Calculated properties

Crystal, System, Method, Result
intermediate in the aqueous cleavage of the Si-H bond of Si(GeH3)2F-H (a cluster model of SiGe) by OH⁻, "3 further explicit waters, etchant at 1 mol/L, associative path; at this point: adduct", B3LYP-D4/C-PCM, length of the Si–H bond to the leaving group 1.492 Å; d(Si–O) of the new bond 1.710 Å; angle between the newly formed bond and the leaving-group bond 120 degrees
gaseous SiH2(tBu), name: (tert-butyl)dihydridosilicon, ωB97X-D3(BJ), r(Si-H) (center to ligand) 1.495 Å; r(Si-C) (center to ligand) 1.896 Å; C–Si–H angle 111 degrees; angle H-Si-H 109 degrees
first transition state in the aqueous cleavage of the Si-H bond of SiH2(GeH3)-H (a cluster model of SiGe) by HF2⁻, "3 further explicit waters, etchant at 1 mol/L, associative path; at this point: Si-F forms", B3LYP-D4/C-PCM, length of the Si–H bond to the leaving group 1.482 Å; abs(ν_imag) 113 cm^-1; length of the partially formed Si-F bond 2.147 Å; angle between the forming bond and the leaving-group bond 82 degrees
the intermediate in the aqueous oxidation of the Si-H bond of Si(NH2)3-H (a cluster model of hydrogen-rich nitride or polysilazane) by peracetic acid, "3 further explicit waters, etchant at 1 mol/L, multistep oxidation; at this point: adduct", B3LYP-D4/C-PCM, length of the Si–H bond to the leaving group 1.489 Å; d(Si–O) of the new bond 1.819 Å; angle between the newly formed bond and the leaving-group bond 84 degrees
intermediate in the aqueous oxidation of the Si-H bond of Si(GeH3)F2-H (a cluster model of SiGe) by HO2⁻, "3 further explicit waters, etchant at 1 mol/L, multistep oxidation; at this point: adduct", B3LYP-D4/C-PCM, length of the Si–H bond to the leaving group 1.483 Å; d(Si–O) of the new bond 1.797 Å; angle between the newly formed bond and the leaving-group bond 92 degrees
intermediate in the aqueous oxidation of the Si-H bond of SiHF2-H by peracetic acid, "3 further explicit waters, etchant at 1 mol/L, multistep oxidation; at this point: adduct", B3LYP-D4/C-PCM, length of the Si–H bond to the leaving group 1.482 Å; d(Si–O) of the new bond 1.873 Å; angle between the newly formed bond and the leaving-group bond 81 degrees
gaseous SiH3(CH2SiMe3), -, PBE0-D3(BJ), r(Si-H) between the central atom and the ligand 1.488 Å; r(Si-C) between the central atom and the ligand 1.866 Å; intrinsic atomic orbital (IAO) charge of the central Si atom 0.64 e; central-atom Si charge from Bader charge analysis 2.72 e
the intermediate in the aqueous oxidation of the Si-H bond of Si(SiH3)F2-H (a cluster model of silicon) by HO2⁻, "3 further explicit waters, etchant at 1 mol/L, multistep oxidation; at this point: adduct", B3LYP-D4/C-PCM, length of the Si–H bond to the leaving group 1.483 Å; d(Si–O) of the new bond 1.800 Å; angle between the newly formed bond and the leaving-group bond 92 degrees